Relaxed structures from a DFT study of these cases:
- an As vacancy with added 2 F near the interface of Al2O3 on As-terminated GaAs(001)
- an As vacancy near the interface of Al2O3 on As-terminated GaAs(001)

They can include metastable forms and reference structures, such as a clean host or a free molecule. Learned potentials proposed many of the starting structures, and made any amorphous part.

A periodic cell (Al56As55F2Ga48H4O78, charge -1), relaxed in r2SCAN:
243
Lattice="11.3358 0 0 0 11.3358 0 -0.0883 -0.3394 31.3893" pbc="T T T"
As 9.633 3.468 0.046
As 3.649 3.534 0.254
As 1.136 6.534 0.269
As 7.547 7.303 0.301
As 0.882 0.4 0.376
H 0.068 5.477 0.495
As 10.33 10.019 0.539
As 4.866 10.146 0.728
As 6.574 0.583 0.919
Ga 8.583 5.274 1.396
Ga 11.171 2.509 1.619
Ga 5.388 2.674 1.748
Ga 2.713 5.264 1.693
Ga 0.046 8.062 1.811
Ga 5.907 8.168 1.869
Ga 2.768 11.009 1.88
Ga 8.588 10.928 2.078
As 7.087 3.957 3.002
As 4.253 6.725 3.046
As 9.854 6.664 3.117
As 1.33 3.833 3.15
As 1.457 9.471 3.245
As 9.952 1.147 3.293
As 4.139 1.153 3.278
As 7.158 9.52 3.448
Ga 5.665 5.309 4.498
Ga 8.425 2.553 4.579
Ga 11.285 5.275 4.56
Ga 2.884 8.053 4.616
Ga 0.018 10.952 4.633
Ga 2.727 2.524 4.683
Ga 8.565 8.022 4.716
Ga 5.62 11.02 4.663
As 7.071 1.093 6.026
As 4.248 3.924 5.994
As 9.874 3.9 6.029
As 1.416 6.656 5.996
As 7.053 6.652 6.042
As 4.236 9.534 6.035
As 1.395 1.027 6.077
As 9.96 9.519 6.052
Ga 11.286 2.447 7.448
Ga 5.642 2.496 7.437
Ga 0.041 8.093 7.444
Ga 5.675 8.125 7.443
Ga 8.501 10.959 7.428
Ga 2.833 5.288 7.456
Ga 8.473 5.27 7.487
Ga 2.825 10.943 7.483
As 1.403 3.848 8.847
As 9.921 6.704 8.848
As 4.261 1.048 8.854
As 9.903 1.02 8.874
As 7.067 3.848 8.895
As 4.26 6.712 8.857
As 1.421 9.501 8.881
As 7.096 9.538 8.852
Ga 2.821 2.435 10.283
Ga 8.481 2.416 10.314
Ga -0.026 5.258 10.263
Ga 5.678 5.309 10.292
Ga 2.861 8.108 10.3
Ga 8.52 8.118 10.289
Ga -0.026 10.899 10.289
Ga 5.693 10.978 10.278
As 1.413 0.976 11.663
As 4.255 3.882 11.673
As 9.866 3.883 11.693
As 1.42 6.657 11.655
As 7.107 6.707 11.713
As 9.892 9.517 11.744
As 4.276 9.56 11.673
As 7.136 0.967 11.76
Ga 11.255 2.368 13.005
Ga 5.71 2.472 13.055
Ga 2.794 5.246 13.11
Ga -0.015 8.029 13.077
Ga 5.785 8.251 13.094
Ga 2.867 10.948 13.129
Ga 8.514 5.326 13.212
Ga 8.473 10.833 13.322
As 1.398 3.674 14.404
As 4.277 6.817 14.407
As 1.417 9.446 14.449
As 4.329 1.088 14.474
As 9.97 1.02 14.557
As 7.101 3.811 14.611
As 9.985 6.702 14.606
As 7.157 9.312 14.786
Ga 5.247 4.998 15.629
Ga 11.235 4.968 15.807
Ga 2.822 2.372 15.943
Ga 2.853 8.137 15.942
Ga 0.121 10.885 15.934
Ga 5.727 10.977 15.891
Ga 8.569 2.364 16.115
Ga 8.825 7.609 16.699
As 1.933 6.001 16.96
As 9.594 9.969 17.092
As 3.744 10.144 17.197
As 1.897 0.542 17.383
As 3.733 4.286 17.362
As 7.049 0.96 17.528
As 10.04 3.698 17.481
H 5.962 2.055 17.674
F 6.322 8.329 18.201
H 1.512 6.215 18.404
Al 8.662 5.462 18.514
F 6.961 5.988 18.774
Al 10.039 9.904 19.386
Al 4.248 10.297 19.569
O 9.74 6.194 19.692
Al 6.379 7.467 19.652
O 10.894 8.398 19.987
O 5.301 0.371 20.079
O 8.286 4.323 20.113
O 8.433 10.204 20.13
O 2.216 7.56 20.244
O 2.556 10.388 20.197
Al 7.262 0.174 20.251
O 2.716 2.05 20.252
O 5.023 8.873 20.3
Al 1.471 0.624 20.414
O 5.478 3.323 20.406
O 5.061 6.35 20.416
Al 1.179 9.139 20.406
O 0.049 10.717 20.425
O 8.244 1.643 20.565
Al 4.437 1.868 20.557
O 0.25 2.014 20.596
O 0.347 4.683 20.599
Al 7.26 3.136 20.78
O 2.828 4.739 20.783
Al 1.529 5.972 20.767
Al 3.913 7.628 20.767
O 7.733 7.801 20.754
Al 1.521 3.323 20.919
Al 9.875 4.803 20.882
Al 9.574 7.483 20.918
Al 4.585 4.781 21.102
Al 9.972 1.714 21.277
Al 7.844 9.284 21.819
O 9.716 3.313 22.086
O 7.173 10.962 22.101
O 9.724 6.097 22.157
O 9.574 8.948 22.17
O 1.048 9.113 22.187
O 1.766 0.682 22.283
O 4.391 1.753 22.332
Al 10.903 10.169 22.375
O 10.129 0.459 22.502
O 1.295 6.416 22.497
O 3.724 7.725 22.506
O 7.005 2.975 22.571
O 4.835 4.597 22.828
O 1.474 3.493 22.872
Al 3.395 0.449 23.017
Al 2.034 7.956 23.036
O 4.093 10.281 23.024
O 6.672 8.563 23.157
Al 4.928 8.847 23.239
Al 5.443 2.674 23.416
Al 8.563 3.112 23.402
Al 1.334 1.855 23.562
Al 7.494 0.27 23.724
Al 1.295 5.102 23.676
Al 9.524 5.977 23.872
O 8.612 1.6 24.227
O 11.179 10.378 24.19
O 5.997 0.984 24.353
O 8.487 4.555 24.369
Al 10.026 0.463 24.511
O 2.735 1.197 24.496
O 8.745 7.426 24.46
O -0.046 1.853 24.605
Al 4.59 5.114 24.565
O 11.088 5.405 24.631
O 2.738 5.643 24.578
O 8.634 10.469 24.557
O 2.029 8.517 24.696
Al 6.729 7.714 24.802
O 4.949 3.378 24.927
O 4.925 8.286 24.93
O 6.277 5.98 25.019
Al 9.107 8.939 25.316
Al 0.76 9.577 25.4
Al 7.497 4.943 25.831
Al 3.486 9.038 25.787
Al 5.604 0.405 25.983
O 4.235 10.636 25.974
Al 2.845 0.594 26.176
O 7.563 8.565 26.254
O 10.713 8.795 26.288
Al -0.026 2.03 26.38
Al 10.814 5.151 26.444
Al 2.712 6.074 26.361
O 1.881 10.416 26.396
O 10.291 0.566 26.503
O 4.132 5.083 26.476
O 8.999 5.659 26.618
Al 4.724 3.432 26.702
O 4.46 1.565 26.825
O 1.699 1.924 26.814
O 6.976 0.099 26.926
O 10.616 3.51 26.968
O 6.55 3.878 26.951
O 1.113 5.659 26.96
O 3.159 7.721 26.957
Al 7.705 8.432 27.975
Al 11.107 8.719 28.098
Al 10.325 0.358 28.269
O 3.75 3.191 28.413
Al 8.837 5.689 28.397
O 7.416 6.766 28.48
Al 6.937 0.176 28.64
Al 1.723 2.399 28.558
O 9.398 8.629 28.614
Al 4.442 1.437 28.733
O 11.202 1.809 28.736
Al 6.808 3.607 28.721
O 10.542 5.543 28.725
O 1.034 7.659 28.682
Al 2.959 7.742 28.748
O 0.184 10.376 28.66
O 8.476 4.053 28.881
Al 1.037 5.777 28.9
O 5.138 -0.199 28.999
O 6.235 1.967 28.985
O 8.798 0.044 29.109
O 2.657 0.923 29.052
Al 10.546 3.577 29.077
O 1.07 3.933 29.145
O 2.905 5.934 29.068
O 7.1 9.561 29.217
O 4.843 7.818 29.279
O 5.654 4.892 29.384
O 2.947 9.463 29.362
Al 1.75 10.776 29.535
Al 3.897 4.523 29.621
Al 6.104 6.597 29.729
Al 4.766 9.576 29.723
Al 8.795 9.757 29.947
H 6.869 0.408 30.852

A periodic cell (Al56As55F2Ga48H4O78, charge +1), relaxed in r2SCAN:
243
Lattice="11.3358 0 0 0 11.3358 0 -0.0883 -0.3394 31.3893" pbc="T T T"
As 9.626 3.463 0.04
As 3.637 3.522 0.264
As 1.126 6.533 0.266
As 7.545 7.31 0.311
As 0.884 0.412 0.37
H 0.059 5.479 0.512
As 10.34 10.03 0.567
As 4.856 10.159 0.74
As 6.568 0.592 0.917
Ga 8.584 5.287 1.384
Ga 11.17 2.525 1.611
Ga 5.384 2.683 1.744
Ga 2.71 5.277 1.679
Ga 0.044 8.08 1.804
Ga 5.902 8.188 1.871
Ga 2.758 11.033 1.879
Ga 8.582 10.951 2.074
As 7.072 3.988 2.988
As 4.234 6.755 3.034
As 1.315 3.866 3.142
As 9.841 6.694 3.108
As 1.442 9.5 3.243
As 4.124 1.181 3.275
As 9.936 1.181 3.284
As 7.143 9.554 3.443
Ga 5.645 5.345 4.472
Ga 11.27 5.314 4.539
Ga 8.408 2.595 4.554
Ga 2.869 8.09 4.599
Ga 0 10.991 4.613
Ga 5.602 11.057 4.644
Ga 2.709 2.563 4.664
Ga 8.55 8.062 4.697
As 7.043 1.147 6.005
As 4.217 3.978 5.977
As 9.844 3.953 6.009
As 1.387 6.709 5.98
As 7.017 6.708 6.019
As 4.206 9.586 6.018
As 9.93 9.575 6.036
As 1.364 1.081 6.059
Ga 11.254 2.51 7.413
Ga 5.61 2.552 7.399
Ga 2.797 5.346 7.426
Ga 8.438 5.335 7.442
Ga 0.014 8.156 7.409
Ga 5.636 8.181 7.412
Ga 2.795 11.004 7.447
Ga 8.47 11.025 7.393
As 4.216 1.122 8.826
As 9.859 1.1 8.848
As 1.356 3.921 8.825
As 4.2 6.789 8.838
As 9.881 6.776 8.812
As 7.051 9.611 8.817
As 7.017 3.933 8.854
As 1.38 9.578 8.853
Ga 2.776 2.514 10.241
Ga 8.44 2.527 10.249
Ga 11.263 5.343 10.221
Ga 5.611 5.376 10.238
Ga 8.479 8.2 10.22
Ga 5.643 11.047 10.223
Ga 11.28 10.994 10.237
Ga 2.797 8.19 10.271
As 1.362 1.072 11.636
As 4.183 3.979 11.647
As 1.343 6.748 11.649
As 7.062 6.784 11.645
As 4.213 9.653 11.643
As 7.06 1.105 11.678
As 9.814 3.985 11.666
As 9.847 9.605 11.683
Ga 11.221 2.49 12.961
Ga 5.633 2.574 13.009
Ga 11.256 8.148 13.049
Ga 5.678 8.255 12.985
Ga 2.727 5.343 13.088
Ga 8.406 5.395 13.147
Ga 2.8 11.042 13.092
Ga 8.477 11.05 13.134
As 4.227 1.219 14.431
As 1.296 3.817 14.408
As 4.221 6.904 14.403
As 1.355 9.541 14.437
As 9.925 1.141 14.501
As 6.97 9.634 14.538
As 7.018 3.91 14.573
As 9.884 6.766 14.605
Ga 5.17 5.075 15.622
Ga 8.748 8.58 15.807
Ga 5.623 -0.13 15.902
Ga 2.738 2.496 15.923
Ga 11.191 5.099 15.901
Ga 2.812 8.248 15.917
Ga 0.121 11.057 15.879
Ga 8.458 2.443 16.027
As 1.892 6.127 16.969
As 3.708 10.244 17.181
As 9.565 10.313 17.179
As 1.869 0.643 17.387
As 9.994 3.671 17.433
As 3.666 4.385 17.365
As 6.983 1.113 17.517
H 5.886 2.206 17.634
F 6.489 8.292 18.099
H 1.481 6.362 18.4
F 7.17 6.009 18.595
Al 8.659 5.12 18.778
Al 10.021 9.844 19.452
Al 6.428 7.45 19.568
Al 4.253 10.291 19.563
O 9.762 6.055 19.735
O 10.883 8.324 19.937
O 5.337 0.335 20.132
O 8.395 10.154 20.13
O 2.224 7.491 20.236
O 5.051 8.826 20.169
O 2.558 10.338 20.192
O 2.737 1.973 20.318
O 8.255 4.252 20.302
O 5.103 6.314 20.272
Al 7.247 0.112 20.402
Al 1.18 9.066 20.407
O 0.053 10.649 20.421
Al 1.471 0.562 20.477
O 5.487 3.281 20.498
O 8.235 1.581 20.64
Al 4.452 1.828 20.649
O 0.259 1.957 20.645
O 0.381 4.618 20.675
Al 3.949 7.584 20.698
O 7.766 7.727 20.712
O 2.868 4.674 20.792
Al 1.579 5.903 20.831
Al 7.228 3.041 20.937
Al 9.597 7.392 20.924
Al 1.559 3.26 20.99
Al 9.935 4.721 21.03
Al 4.628 4.804 21.133
Al 9.99 1.635 21.345
Al 7.861 9.175 21.838
O 9.599 8.873 22.141
O 9.732 3.225 22.169
O 9.759 6.049 22.215
O 1.055 9.034 22.183
O 7.209 10.866 22.178
O 1.762 0.604 22.33
O 4.42 1.653 22.415
O 3.751 7.715 22.434
Al 10.92 10.087 22.436
O 10.133 0.364 22.535
O 1.34 6.36 22.542
O 6.998 2.846 22.706
O 4.871 4.913 22.816
O 1.515 3.43 22.926
Al 2.083 7.91 23.049
O 4.182 10.22 23.009
Al 3.384 0.334 23.052
O 6.716 8.458 23.141
Al 4.975 8.758 23.229
Al 8.593 3.009 23.505
Al 1.367 1.793 23.633
Al 5.54 2.311 23.597
Al 1.339 5.052 23.742
Al 7.575 0.119 23.816
Al 9.56 5.903 23.939
O 11.232 10.305 24.221
O 8.642 1.485 24.301
O 8.526 4.476 24.415
O 6.051 0.787 24.452
O 2.767 1.093 24.534
O 8.776 7.364 24.476
Al 10.081 0.375 24.61
Al 4.65 5.086 24.551
O 2.765 5.613 24.628
O 8.71 10.349 24.616
O -0.021 1.782 24.659
O 11.123 5.348 24.68
O 2.108 8.524 24.699
Al 6.798 7.621 24.81
O 4.96 3.312 24.871
O 4.985 8.191 24.911
O 6.336 5.913 25.074
Al 9.154 8.829 25.397
Al 0.809 9.525 25.453
Al 3.578 8.893 25.789
Al 7.532 4.872 25.877
O 4.215 10.515 26.037
Al 5.609 0.237 26.092
Al 2.84 0.526 26.235
O 7.588 8.483 26.281
O 10.762 8.706 26.321
Al 2.761 5.97 26.416
O 10.308 0.492 26.539
Al -0.003 1.968 26.454
O 4.192 4.996 26.476
Al 10.842 5.105 26.512
O 1.809 10.435 26.489
O 9.02 5.621 26.635
Al 4.759 3.345 26.68
O 4.492 1.478 26.83
O 1.741 1.917 26.824
O 6.577 3.768 26.946
O 7.016 -0.036 26.979
O 10.611 3.455 26.997
O 1.158 5.574 26.995
O 3.2 7.634 26.973
Al 7.71 8.384 28.009
Al 11.129 8.654 28.139
Al 10.341 0.286 28.309
O 3.775 3.123 28.417
Al 8.853 5.653 28.416
O 7.427 6.716 28.503
Al 1.774 2.366 28.574
O 9.411 8.571 28.636
Al 6.966 0.105 28.694
O 11.232 1.749 28.712
Al 6.828 3.545 28.729
O 10.569 5.502 28.696
O 1.067 7.599 28.694
O 0.183 10.305 28.716
Al 4.467 1.38 28.754
Al 2.979 7.688 28.768
O 8.49 4.014 28.879
Al 1.065 5.72 28.926
O 5.154 -0.259 29.003
O 6.258 1.904 28.998
O 2.682 0.868 29.054
Al 10.562 3.519 29.068
O 2.935 5.872 29.068
O 8.817 -0.013 29.154
O 1.082 3.878 29.172
O 4.853 7.77 29.3
O 7.115 9.507 29.261
O 5.681 4.835 29.39
O 2.958 9.41 29.379
Al 1.766 10.727 29.541
Al 3.927 4.465 29.621
Al 6.114 6.545 29.746
Al 4.77 9.527 29.745
Al 8.812 9.69 29.985
H 6.854 0.427 30.851

A periodic cell (Al56As55F2Ga48H4O78, net moment 1 μB), relaxed in r2SCAN:
243
Lattice="11.3358 0 0 0 11.3358 0 -0.0883 -0.3394 31.3893" pbc="T T T"
As 9.632 3.459 0.037
As 3.649 3.522 0.252
As 1.139 6.531 0.264
As 7.548 7.301 0.303
As 0.891 0.405 0.368
H 0.072 5.475 0.5
As 10.343 10.023 0.554
As 4.864 10.149 0.737
As 6.575 0.583 0.915
Ga 8.589 5.276 1.386
Ga 11.177 2.514 1.609
Ga 5.392 2.675 1.742
Ga 2.719 5.266 1.681
Ga 0.052 8.071 1.803
Ga 5.91 8.176 1.871
Ga 2.767 11.022 1.878
Ga 8.591 10.939 2.074
As 7.084 3.972 2.99
As 4.248 6.738 3.036
As 1.327 3.849 3.141
As 9.854 6.678 3.106
As 1.454 9.486 3.242
As 4.136 1.168 3.273
As 9.949 1.165 3.284
As 7.156 9.538 3.443
Ga 5.661 5.328 4.482
Ga 11.284 5.297 4.545
Ga 8.422 2.576 4.564
Ga 2.882 8.073 4.605
Ga 0.014 10.973 4.619
Ga 2.723 2.546 4.669
Ga 8.565 8.043 4.701
Ga 5.616 11.041 4.651
As 7.061 1.124 6.012
As 9.863 3.931 6.015
As 4.237 3.954 5.981
As 1.406 6.686 5.985
As 7.041 6.684 6.024
As 9.95 9.55 6.04
As 4.226 9.564 6.023
As 1.383 1.058 6.063
Ga 5.629 2.529 7.415
Ga 11.274 2.483 7.426
Ga 2.82 5.321 7.438
Ga 0.032 8.13 7.425
Ga 5.662 8.157 7.421
Ga 8.49 10.997 7.407
Ga 8.46 5.31 7.46
Ga 2.813 10.978 7.46
As 4.239 1.092 8.835
As 1.383 3.89 8.831
As 9.904 6.747 8.828
As 4.237 6.756 8.841
As 7.076 9.581 8.83
As 9.884 1.067 8.855
As 7.043 3.902 8.868
As 1.405 9.546 8.864
Ga 11.294 5.31 10.239
Ga 5.67 11.021 10.245
Ga 2.8 2.482 10.26
Ga 8.462 2.483 10.27
Ga 5.646 5.351 10.265
Ga 2.837 8.156 10.279
Ga 8.501 8.167 10.253
Ga 11.298 10.955 10.258
As 1.389 1.032 11.649
As 1.392 6.712 11.645
As 7.097 1.054 11.706
As 4.218 3.94 11.659
As 9.843 3.942 11.669
As 7.089 6.752 11.679
As 4.247 9.616 11.656
As 9.874 9.57 11.708
Ga 11.239 2.443 12.98
Ga 5.671 2.533 13.027
Ga 5.728 8.256 13.035
Ga 2.759 5.303 13.1
Ga 11.288 8.09 13.055
Ga 2.832 11 13.111
Ga 8.478 5.371 13.176
Ga 8.484 10.967 13.207
As 1.334 3.764 14.414
As 4.249 6.871 14.406
As 1.383 9.5 14.442
As 9.951 1.09 14.525
As 4.27 1.17 14.451
As 7.06 3.87 14.584
As 9.927 6.764 14.594
As 7.054 9.527 14.629
Ga 5.214 5.049 15.625
Ga 11.197 5.079 15.848
Ga 2.773 2.448 15.935
Ga 2.831 8.203 15.928
Ga 0.122 10.978 15.911
Ga 5.662 11.114 15.9
Ga 8.498 2.401 16.059
Ga 8.553 8.19 16.181
As 1.91 6.077 16.965
As 9.568 10.207 17.14
As 3.724 10.203 17.197
As 1.884 0.601 17.392
As 10.002 3.696 17.44
As 3.698 4.347 17.361
As 7.01 1.045 17.533
H 5.914 2.139 17.671
F 6.309 8.318 18.138
H 1.497 6.298 18.403
F 7.118 6.038 18.627
Al 8.644 5.184 18.73
Al 10.019 9.877 19.414
Al 6.396 7.462 19.59
Al 4.244 10.305 19.574
O 9.742 6.098 19.72
O 10.877 8.356 19.951
O 5.311 0.365 20.118
O 8.398 10.178 20.13
O 2.209 7.525 20.238
O 2.548 10.364 20.206
Al 7.243 0.148 20.324
O 2.719 2.01 20.312
O 8.239 4.287 20.265
O 5.07 6.342 20.287
O 5.037 8.871 20.264
Al 1.167 9.098 20.409
O 0.039 10.678 20.433
Al 1.458 0.592 20.451
O 5.469 3.309 20.488
O 8.225 1.615 20.621
Al 4.435 1.854 20.63
O 0.244 1.986 20.632
O 0.358 4.649 20.664
Al 3.925 7.614 20.717
O 7.748 7.759 20.708
O 2.841 4.705 20.787
Al 1.553 5.938 20.814
Al 7.217 3.075 20.909
Al 9.581 7.431 20.912
Al 1.537 3.292 20.972
Al 9.908 4.754 20.995
Al 4.601 4.824 21.123
Al 9.972 1.666 21.323
Al 7.849 9.226 21.806
O 9.712 3.259 22.148
O 9.58 8.905 22.145
O 7.187 10.91 22.143
O 9.739 6.075 22.197
O 1.042 9.066 22.188
O 1.744 0.636 22.318
O 4.404 1.676 22.4
Al 10.903 10.123 22.411
O 10.114 0.403 22.53
O 1.32 6.39 22.534
O 3.729 7.731 22.454
O 6.981 2.88 22.685
O 4.848 4.925 22.809
O 1.496 3.458 22.914
Al 3.362 0.364 23.037
O 4.148 10.242 23.048
Al 2.061 7.939 23.051
O 6.711 8.498 23.131
Al 4.968 8.788 23.207
Al 8.574 3.04 23.481
Al 1.349 1.822 23.615
Al 5.526 2.338 23.577
Al 1.325 5.078 23.724
Al 7.556 0.151 23.78
Al 9.549 5.927 23.916
O 11.207 10.334 24.208
O 8.619 1.52 24.287
O 6.034 0.811 24.438
O 8.516 4.502 24.404
O 2.75 1.127 24.522
Al 4.637 5.107 24.541
O 8.766 7.384 24.469
Al 10.059 0.408 24.585
O -0.038 1.812 24.647
O 2.747 5.633 24.621
O 8.687 10.385 24.601
O 11.109 5.37 24.666
O 2.09 8.552 24.705
Al 6.793 7.647 24.789
O 4.955 3.334 24.862
O 4.985 8.213 24.895
O 6.326 5.938 25.063
Al 9.143 8.863 25.371
Al 0.792 9.567 25.441
Al 3.58 8.903 25.766
Al 7.524 4.898 25.865
O 4.187 10.532 26.04
Al 5.59 0.252 26.072
Al 2.82 0.556 26.221
O 7.582 8.508 26.267
O 10.748 8.736 26.308
Al -0.015 1.992 26.438
Al 2.745 5.987 26.406
O 10.288 0.524 26.529
O 4.178 5.014 26.465
Al 10.829 5.121 26.49
O 1.762 10.496 26.484
O 9.014 5.639 26.633
Al 4.751 3.364 26.667
O 4.48 1.497 26.818
O 1.728 1.956 26.812
O 6.569 3.793 26.936
O 6.99 -0.024 26.971
O 10.602 3.477 26.995
O 1.139 5.597 26.988
O 3.193 7.653 26.96
Al 7.705 8.402 27.993
Al 11.119 8.674 28.122
Al 10.332 0.308 28.296
O 3.77 3.141 28.407
Al 8.846 5.67 28.414
O 7.418 6.734 28.491
Al 1.76 2.384 28.563
O 9.404 8.584 28.625
Al 6.953 0.121 28.685
Al 4.457 1.397 28.743
O 11.226 1.767 28.709
Al 6.818 3.564 28.718
O 10.557 5.518 28.714
O 1.058 7.619 28.684
O 0.169 10.324 28.71
Al 2.972 7.705 28.754
O 8.478 4.031 28.879
Al 1.053 5.739 28.92
O 5.145 -0.239 29.009
O 2.671 0.886 29.037
O 6.251 1.921 28.986
O 8.808 0.002 29.141
Al 10.556 3.539 29.068
O 2.926 5.889 29.053
O 1.077 3.897 29.166
O 7.109 9.521 29.249
O 4.846 7.785 29.291
O 5.672 4.853 29.378
O 2.951 9.427 29.366
Al 1.756 10.743 29.526
Al 3.919 4.482 29.611
Al 6.109 6.562 29.737
Al 4.762 9.541 29.74
Al 8.808 9.705 29.972
H 6.864 0.416 30.848

A periodic cell (Al56As55F2Ga48H4O78, charge -1), relaxed in r2SCAN:
243
Lattice="11.3358 0 0 0 11.3358 0 -0.0883 -0.3394 31.3893" pbc="T T T"
As 9.632 3.456 0.046
As 3.654 3.531 0.248
As 1.148 6.535 0.276
As 7.542 7.288 0.307
As 0.89 0.396 0.376
H 0.078 5.477 0.488
As 10.335 10.014 0.547
As 4.863 10.136 0.738
As 6.572 0.573 0.925
Ga 8.584 5.262 1.399
Ga 11.174 2.498 1.617
Ga 5.388 2.668 1.75
Ga 2.717 5.255 1.697
Ga 0.048 8.058 1.817
Ga 5.908 8.159 1.877
Ga 2.767 11.005 1.887
Ga 8.59 10.92 2.084
As 7.087 3.95 3.007
As 4.253 6.717 3.054
As 9.855 6.657 3.119
As 1.33 3.826 3.152
As 4.139 1.149 3.283
As 9.953 1.142 3.297
As 1.457 9.467 3.253
As 7.158 9.514 3.453
Ga 5.666 5.302 4.505
Ga 8.425 2.546 4.585
Ga 11.286 5.269 4.563
Ga 2.884 8.048 4.624
Ga 0.017 10.948 4.64
Ga 2.726 2.52 4.689
Ga 8.566 8.016 4.721
Ga 5.62 11.015 4.668
As 7.07 1.089 6.033
As 4.247 3.919 6.001
As 9.873 3.896 6.035
As 7.053 6.647 6.048
As 1.415 6.651 6.003
As 4.235 9.53 6.042
As 1.394 1.024 6.083
As 9.958 9.514 6.058
Ga 5.64 2.491 7.444
Ga 5.674 8.121 7.45
Ga 8.499 10.955 7.436
Ga 11.284 2.443 7.456
Ga 2.832 5.284 7.464
Ga 8.471 5.265 7.494
Ga 0.039 8.089 7.451
Ga 2.823 10.939 7.49
As 4.258 1.045 8.862
As 9.9 1.017 8.882
As 1.4 3.845 8.855
As 7.064 3.845 8.903
As 4.259 6.708 8.864
As 9.918 6.701 8.856
As 1.418 9.498 8.888
As 7.093 9.534 8.861
Ga 2.818 2.433 10.292
Ga 8.478 2.412 10.322
Ga -0.028 5.257 10.271
Ga 5.674 5.306 10.302
Ga 2.859 8.106 10.307
Ga 8.517 8.114 10.298
Ga -0.029 10.896 10.298
Ga 5.69 10.974 10.287
As 1.408 0.974 11.673
As 4.251 3.88 11.684
As 9.861 3.883 11.7
As 1.418 6.657 11.664
As 7.104 6.705 11.723
As 4.272 9.558 11.682
As 7.132 0.965 11.769
As 9.888 9.515 11.755
Ga 11.25 2.368 13.012
Ga 5.706 2.469 13.064
Ga 2.788 5.246 13.122
Ga -0.017 8.028 13.087
Ga 5.78 8.248 13.105
Ga 2.863 10.945 13.139
Ga 8.512 5.324 13.221
Ga 8.467 10.831 13.333
As 1.388 3.675 14.415
As 4.27 6.819 14.42
As 4.324 1.086 14.483
As 1.413 9.447 14.463
As 9.964 1.022 14.566
As 7.096 3.811 14.62
As 9.984 6.7 14.616
As 7.15 9.311 14.798
Ga 5.241 4.997 15.637
Ga 11.229 4.967 15.827
Ga 2.819 2.376 15.947
Ga 0.116 10.893 15.944
Ga 5.719 10.978 15.906
Ga 2.848 8.139 15.958
Ga 8.56 2.365 16.126
Ga 8.819 7.623 16.695
As 1.93 5.998 16.973
As 9.583 9.982 17.096
As 3.732 10.156 17.215
As 1.887 0.555 17.395
As 3.73 4.281 17.37
As 7.036 0.968 17.539
As 10.025 3.698 17.501
H 5.952 2.066 17.682
F 6.278 8.343 18.179
H 1.516 6.21 18.418
Al 8.655 5.477 18.515
F 6.958 6 18.757
Al 10.025 9.925 19.39
Al 6.365 7.481 19.627
Al 4.24 10.346 19.585
O 9.736 6.2 19.693
O 10.878 8.418 19.986
O 5.291 0.419 20.102
O 8.418 10.236 20.132
O 8.255 4.351 20.156
O 2.19 7.588 20.235
O 2.548 10.417 20.223
Al 7.246 0.206 20.259
O 2.705 2.067 20.294
O 5.016 6.402 20.332
O 5.024 8.93 20.318
Al 1.452 0.647 20.429
Al 1.161 9.16 20.413
O 0.035 10.737 20.429
O 5.453 3.37 20.464
O 8.214 1.675 20.593
Al 4.425 1.911 20.604
O 0.232 2.036 20.614
O 0.328 4.704 20.628
Al 3.892 7.681 20.738
O 7.727 7.819 20.722
Al 7.228 3.169 20.834
O 2.807 4.759 20.774
Al 1.516 5.996 20.777
Al 1.509 3.349 20.939
Al 9.856 4.816 20.895
Al 9.565 7.494 20.912
Al 4.566 4.863 21.114
Al 9.953 1.729 21.294
Al 7.837 9.295 21.793
O 9.692 3.322 22.111
O 7.167 10.971 22.115
O 9.71 6.114 22.16
O 9.561 8.961 22.164
O 1.032 9.132 22.195
O 1.732 0.69 22.303
O 4.386 1.737 22.379
Al 10.886 10.184 22.389
O 10.103 0.469 22.516
O 1.294 6.443 22.51
O 3.703 7.784 22.476
O 6.968 2.954 22.633
O 4.812 4.925 22.808
O 1.474 3.508 22.89
Al 3.351 0.427 23.02
Al 2.031 7.987 23.046
O 6.695 8.563 23.139
O 4.125 10.3 23.08
Al 4.95 8.847 23.205
Al 8.553 3.103 23.434
Al 5.515 2.425 23.534
Al 1.329 1.875 23.589
Al 7.535 0.217 23.744
Al 1.303 5.124 23.685
Al 9.527 5.973 23.872
O 11.182 10.393 24.197
O 8.599 1.587 24.257
O 6.02 0.885 24.413
O 8.5 4.551 24.391
Al 10.035 0.471 24.549
O 2.729 1.187 24.509
Al 4.611 5.146 24.535
O 8.753 7.422 24.463
O -0.052 1.867 24.631
O 11.088 5.411 24.633
O 2.716 5.672 24.608
O 8.659 10.45 24.586
O 2.058 8.587 24.705
Al 6.769 7.697 24.782
O 4.953 3.38 24.861
O 4.963 8.261 24.896
O 6.306 5.984 25.058
Al 9.125 8.92 25.339
Al 0.769 9.62 25.424
Al 3.553 8.956 25.757
Al 7.512 4.944 25.852
Al 5.579 0.31 26.04
O 4.177 10.584 26.03
Al 2.809 0.601 26.199
O 7.573 8.553 26.257
O 10.727 8.79 26.293
Al -0.026 2.038 26.415
Al 10.811 5.149 26.438
Al 2.712 6.033 26.388
O 10.275 0.579 26.518
O 4.142 5.053 26.457
O 1.757 10.532 26.467
O 9.012 5.669 26.639
Al 4.737 3.408 26.659
O 4.467 1.543 26.81
O 1.711 1.988 26.809
O 6.555 3.844 26.933
O 6.966 0.026 26.959
O 10.601 3.52 26.99
O 1.102 5.648 26.979
O 3.171 7.694 26.951
Al 7.702 8.431 27.98
Al 11.108 8.715 28.104
Al 10.322 0.355 28.281
O 3.756 3.176 28.404
Al 8.842 5.694 28.42
O 7.414 6.765 28.487
Al 1.742 2.414 28.558
O 9.398 8.619 28.615
Al 6.938 0.157 28.672
Al 4.444 1.431 28.734
O 11.214 1.807 28.722
Al 6.804 3.599 28.71
O 1.039 7.656 28.682
Al 2.958 7.737 28.745
O 0.158 10.365 28.696
O 10.539 5.542 28.776
O 8.465 4.056 28.883
Al 1.032 5.774 28.915
O 5.134 -0.205 29.015
O 2.657 0.919 29.034
O 6.238 1.955 28.98
O 2.907 5.924 29.049
O 8.799 0.039 29.126
Al 10.551 3.578 29.083
O 1.075 3.932 29.162
O 7.105 9.551 29.237
O 4.838 7.814 29.282
O 5.654 4.886 29.37
O 2.942 9.458 29.358
Al 1.745 10.774 29.519
Al 3.901 4.514 29.607
Al 6.102 6.59 29.731
Al 4.752 9.57 29.735
Al 8.805 9.745 29.954
H 6.867 0.401 30.858
